## MnS4V [#65]
DFT (LDA) results
net moment: 0.22 μB/atom